formula & space group & system & functional & remark & result \\
\hline
Mo$_{4}$S$_{5}$Se$_{3}$ & Cm & biaxially strained by -3.6% in the (100) plane, cell otherwise fixed & GFN1-xTB (tight binding) & doubtful: it relaxed to a cell whose proportions differ from the given one's by over 8% & hole effective mass m$_{h}$* harmonically averaged over directions 1.268 m₀; E$_{strain}$ 28.14 meV/atom; direction-averaged in-plane stress σ$_{ip}$ (positive for tension) -7.194 GPa \\
In$_{2}$Si$_{2}$O$_{7}$ & C2/m & biaxially strained by +3% in the (100) plane, cell otherwise fixed & DFT-LDA & - & electron band mass 0.34 m₀ \\
B2 NiAl & - & - & GGA-PBE & - & N(E) within ~0.2 eV of E$_{F}$ 0.423 states/eV per atom \\
C49-TiSi$_{2}$ & - & biaxial ε$_{∥}$ = +1.5%, (010) plane & GGA-PBE & - & N(E) within ~0.2 eV of E$_{F}$ 0.283 states/eV per atom; E$_{strain}$ 6.428 meV/atom; direction-averaged in-plane stress σ$_{ip}$ (positive for tension) 4.808 GPa \\
Al$_{3}$P$_{2}$As & Cc & - & GGA-PBE & doubtful & electron band mass 0.32 m₀ \\
InB$_{3}$N$_{4}$ & Pmm2 & - & PBE+D3(BJ) & - & atomic volume 11.2 Å³/atom \\
indium aluminum oxide InAlO$_{3}$ & Pm$\bar{3}$m & at 6 GPa & MACE-MPA-0 (machine-learned potential) & - & atomic volume 10.0 Å³/atom \\
cesium gold iodide CsAu$_{2}$I$_{3}$ & Cmcm & - & PET-OMat-S (machine-learned potential) & - & min. optical phonon freq. at Γ (imag. as negative) -34.26 cm-1 \\
indium aluminum tin oxide InAlSn$_{2}$O$_{6}$ & R3 & biaxial ε$_{∥}$ = +0.5%, (0001) plane & GGA-PBEsol & - & calculated E$_{g}$ (direct) 1.522 eV \\
cesium sodium fluoride CsNaF$_{2}$ & R$\bar{3}$m & - & DFT-LDA & - & heat of formation -2.78 eV/atom \\
WMoSe$_{3}$S & - & two-dimensional crystal & GGA-PBEsol & - & a-axis lattice constant 3.238 Å; b lattice parameter 5.606 Å; nearest-neighbor distance averaged over all atoms 2.458 Å; thickness t measured between outermost atomic centres 3.389 Å \\
tantalum tungsten silicide TaWSi$_{4}$ & Cmmm & - & AM05 & - & N(E) within ~0.2 eV of E$_{F}$ 0.236 states/eV per atom \\
intermetallic YCoAl$_{9}$ & P6$_{3}$/mmc & - & GGA-PBE & - & net spin moment 0.00 μB per atom \\
tantalum zirconium nitride Ta$_{3}$Zr$_{2}$N$_{5}$ & R$\bar{3}$m & - & MACE-MPA-0 (machine-learned potential) & - & Voigt–Reuss–Hill shear modulus 61.45 GPa; Young's modulus (Voigt–Reuss–Hill average) 172.8 GPa; C$_{11}$ 396.3 GPa; C$_{12}$ 287.9 GPa; C$_{13}$ 268.0 GPa; C$_{33}$ 346.0 GPa \\
Zn$_{2}$GeSiN$_{4}$ & Pc & uniaxially strained by -1% along [001] & GGA-PBE & - & electron band mass 0.25 m₀ \\
RbFeTiO4 & Imm2 & - & PBE+U & - & net spin moment 0.00 μB per atom \\